monoclinic C14H9NOS (space group P21, monoclinic) / r2SCAN with spin–orbit coupling / hole-band spin splitting 0.00 meV / spin splitting of the conduction band 0.00 meV